With DFT-r2SCAN, we obtain for tetragonal Ge1 Ni9 Ta2 (space group P4/mmm) an absorption of a small sphere in water (400 to 700 nm) of 9.6 μm²/μm³ and an absorption of a small sphere in water (700 to 1350 nm) of 2.6 μm²/μm³. Calculations on monoclinic C3 Mn2 U2 (space group C2/m) with DFT-r2SCAN yield a states at the Fermi level of 0.66 per eV per atom. Calculations on tetragonal Cu1 P2 Ti1 (space group P4/nmm) with DFT-r2SCAN yield a mean Bader basin volume (Ti) of 9.5 Å³, a mean Bader basin volume (Cu) of 10.9 Å³ and a mean Bader basin volume (P) of 16.9 Å³. With DFT-r2SCAN, we obtain for tetragonal Ga1 Ni9 Ti2 (space group P4/mmm) a volume of 11.3 Å³/atom. With r2SCAN+rVV10, we obtain for monoclinic Bi4 Sb3 Te1 (space group Pm) a plasma frequency of 5.08 eV, a rms Fermi velocity of 8.28 ×10⁵ m/s, a resistivity times mean free path of 17.4 ×10⁻¹⁶ Ω m², a lowest plasma frequency of 4.28 eV, a highest plasma frequency of 6.05 eV and a resistivity times mean free path along best axis of 12.6 ×10⁻¹⁶ Ω m². With DFT-r2SCAN, we obtain for lacunar spinel GaV4Se8 (space group F-43m) an absorption of a small sphere in water (400 to 700 nm) of 9.8 μm²/μm³ and an absorption of a small sphere in water (700 to 1350 nm) of 2.2 μm²/μm³. Calculations on TiRu4Sn3 (space group I4/mmm) with DFT-r2SCAN yield a permittivity at 633 nm (ε1) of 18 and a permittivity at 633 nm (ε2) of 20. Calculations on orthorhombic cobalt digermanide (space group Pnnm) with DFT-r2SCAN yield a bulk modulus of 110 GPa. Calculations on orthorhombic Bi8 In1 Sr4 (space group Pmm2) with r2SCAN+rVV10 yield an electrons per atom (filled shells, In 5s) of 1.4, a band centre from the Fermi level (filled shells, In 5s) of -5.36 eV, an electrons per atom (filled shells, In 5p) of 2.1, an electrons per atom (filled shells, Bi 6s) of 1.9, a band centre from the Fermi level (filled shells, Bi 6s) of -10.88 eV and an electrons per atom (filled shells, Bi 6p) of 3.7. With DFT-r2SCAN, we obtain for Zr3RhAl3Ge2 (space group P-62m) a reflectance (450 nm) of 48 %, a reflectance (550 nm) of 49 %, a reflectance (633 nm) of 54 % and a reflectance (650 nm) of 55 %. Calculations on tetragonal ordered Ca4As2.5P0.5 (space group I-4) with r2SCAN+rVV10 yield a mean Bader charge (Ca) of 1.39 e, a mean Bader charge (As) of -1.84 e and a mean Bader charge (P) of -1.94 e. Calculations on monoclinic Cl1 Na1 O2 (space group C2/c) with r2SCAN shifted to the HSE06 gap yield an onset of direct absorption at 1 per μm of 4.72 eV, a calculated onset above band gap of 0.42 eV, an onset of direct absorption at 10 per μm of 5.57 eV, a direct absorption at 589 nm of 0.00 per μm and an efficiency of an ideal solar cell 0.5 μm thick by direct absorption of 0.0 %. With r2SCAN shifted to the HSE06 gap, we obtain for cubic hafnium disulfide (space group Fd-3m) a direct absorption at 589 nm of 2.0 per μm and an efficiency of an ideal solar cell 0.5 μm thick by direct absorption of 24.9 %. Calculations on NiAs-type ZrTe (space group P63/mmc) with DFT-r2SCAN yield a states at Fermi level with spin-orbit coupling of 0.37 per eV per atom. With DFT-r2SCAN, we obtain for rhombohedral Ag7 Sr3 Zn2 (space group R-3m) a unscreened plasma energy of free electrons of 4.13 eV, a least unscreened plasma energy over polarisations of 3.80 eV, a lowest plasmon of 8.43 eV, a plasmonic quality −ε1/ε2 at 633 nm of 1.6, a sunlight absorbed by an opaque piece of 21 % and a daylight through a 10 nm film of 42 %. With DFT-r2SCAN, we obtain for monoclinic As2 In1 Na3 (space group P21/c) an electrons per atom (filled shells, In 5s) of 1.1, a band centre from the valence band top (filled shells, In 5s) of -5.78 eV, an electrons per atom (filled shells, In 5p) of 1.9, an electrons per atom (filled shells, As 4s) of 1.7, a band centre from the valence band top (filled shells, As 4s) of -9.91 eV and an electrons per atom (filled shells, As 4p) of 4.3. With DFT-r2SCAN, we obtain for orthorhombic Cu1 La1 Zn1 (space group Pmma) an electrons per atom (filled shells, Zn 3d) of 9.9 and a band centre from the Fermi level (filled shells, Zn 3d) of -7.35 eV. Calculations on orthorhombic Cu1 Ga1 Nb1 (space group Amm2) with DFT-r2SCAN yield a plasma frequency of 2.73 eV, a rms Fermi velocity of 3.42 ×10⁵ m/s, a resistivity times mean free path of 24.1 ×10⁻¹⁶ Ω m², a lowest plasma frequency of 2.71 eV, a highest plasma frequency of 2.74 eV and a resistivity times mean free path along best axis of 23.4 ×10⁻¹⁶ Ω m². With DFT-r2SCAN, we obtain for the 99Ru nuclear gamma resonance (NGR) spectrum of trigonal Nb1 Ru1 Ta1 (space group P3m1) a mean isomer shift against Ru metal of 0.03 mm/s. With r2SCAN+rVV10, we obtain for Ba3InSe4Br (space group I4/mcm) a field gradient Vzz (In) of -3.75 ×10²¹ V/m², a field gradient's asymmetry (In) of 0.00, a quadrupole coupling size (In) of 70.0 MHz, a highest NQR line (In) of 11.7 MHz, a field gradient Vzz (Se) of 16.8 ×10²¹ V/m² and a field gradient's asymmetry (Se) of 0.09. Calculations on monoclinic Ir3 Mg1 Nb2 Sb3 (space group Cc) with DFT-r2SCAN yield a gap slope with pressure of -0.4 meV/GPa, a calculated gap slope with log volume of 0.07 eV, a calculated least direct gap slope with log volume of -0.17 eV and a hydrostatic bulk modulus of 163 GPa. Calculations on Y4GeP3 (space group Pm-3m) with DFT-r2SCAN yield a reflectance (450 nm) of 29 %, a reflectance (550 nm) of 30 %, a reflectance (633 nm) of 32 % and a reflectance (650 nm) of 32 %. With r2SCAN+rVV10, we obtain for triclinic AlC3NH8Cl2 (space group P-1) a nearest neighbours (H–C) of 1.09 Å, a nearest neighbours (N–C) of 1.49 Å, a nearest neighbours (N–Al) of 1.93 Å and a nearest neighbours (Al–Cl) of 2.12 Å. With r2SCAN+rVV10, we obtain for monoclinic Cu1 Sc1 Te2 (space group C2/m) an electrons per atom (filled shells, Te 5p) of 4.7 and a band centre from the valence band top (filled shells, Te 5p) of -3.36 eV. With DFT-r2SCAN, we obtain for VCoNi6 (space group Amm2) a volume of 10.8 Å³/atom. With DFT-r2SCAN, we obtain for orthorhombic Al1 Rh1 Ru1 Y2 (space group Imm2) a mean interband ε2 from 800 to 2500 nm of 32. With DFT-r2SCAN, we obtain for Sc3Co2Ru (space group P4/mmm) a states at the Fermi level of 0.42 per eV per atom. With r2SCAN+rVV10, we obtain for monoclinic Ag1 Br5 Rb1 Y1 (space group C2/c) a distance to the next valence band of 0.12 eV. With DFT-r2SCAN, we obtain for cubic Ag1 S8 V4 (space group F-43m) a mean Bader basin volume (Ag) of 19.5 Å³, a mean Bader basin volume (V) of 9.2 Å³ and a mean Bader basin volume (S) of 22.8 Å³. Calculations on the 99Ru nuclear gamma resonance (NGR) spectrum of orthorhombic Pd4 Ru1 Zn5 (space group Pmmm) with DFT-r2SCAN yield an isomer shift against Ru metal (Ru) of -0.57 mm/s and a quadrupole coupling (Ru) of 0.05 mm/s. Calculations on tetragonal Cu6 Ni1 Pt1 (space group P4/mmm) with DFT-r2SCAN yield a reflectance (450 nm) of 60 %, a reflectance (550 nm) of 61 %, a reflectance (633 nm) of 65 % and a reflectance (650 nm) of 66 %. With DFT-r2SCAN, we obtain for cubic Co1 Hf1 Ru1 Sn1 (space group F-43m) a net moment of 0.00 μB/atom.